compound & space group & method & result \\
\hline
Sc5Pt2Au2 & Cmce & r2SCAN meta-GGA & Sc 3d electron count per atom (filled states) 1.8; mean energy of the filled scandium 3d states measured from the Fermi level -2.24 eV; Pt 5d electron count per atom (filled states) 9.0; mean energy of the filled platinum 5d states measured from the Fermi level -3.91 eV; Au 5d electron count per atom (filled states) 9.6; mean energy of the filled gold 5d states measured from the Fermi level -5.21 eV \\
LaV$_3$O$_9$ & #20 & r2SCAN meta-GGA & O 2p electron count per atom (filled states) 4.7; normalized first moment of the occupied O 2p projected density of states about the VBM -2.20 eV \\